{"compound": "H substituting for one Si atom in the outermost atomic layer of Si-terminated CoSi2(111)", "system": "H sits at the side of the vacancy, whose formation is included", "method": "rev-vdW-DF2", "remark": "this method missed its lab check on pure metals; the thin clean slab is slightly more stable with its upper planes slid; metastable, as the impurity lies lower away from the site", "substitution energy (H taken from gaseous ½ H2, Si returned to solid Si) [eV]": 1.45, "energy change on moving the impurity to this site from an equivalent site 6.1 Å below the surface [eV]": -0.69}